Computed values

Task: estimate the r2SCAN result for Mg2VN3 (Cmc21).
Answer: magnetic moment per atom 0.00 μ_B/atom

Task: estimate the r2SCAN result for CaYNiH5 (P21/m).
Answer: magnetic moment per atom 0.00 μ_B/atom